Computed values

La3Ga2Ge4, (001)-cut slab, roughly 8 angstroms thick, using the ordered phase's crystallographic axes, outermost gallium atoms replaced by zinc
functional: GAM
density of states within about 0.2 eV of the Fermi level: 0.510 states/eV per atom